First-principles data

hydroxylated (-111) surface of monoclinic HfO2 with 2.3 terminal and 2.3 bridging OH groups per nm², surface O atom (bonded to 2 Hf, and to Ru of the adsorbate; 0.7 Å below the adsorbate-free surface's top heavy atom) beside the adsorbed product of the step O-H* + Ru(EtCp)2 → O-Ru(EtCp)* + EtCpH, adsorption density 0.76 nm⁻²
functional: r2SCAN+rVV10
remark: the product may have lower forms
smallest bonded O–Hf distance: 2.04 Å
longest O–Hf bond: 2.06 Å
surface–adsorbate O–Ru bond length: 2.10 Å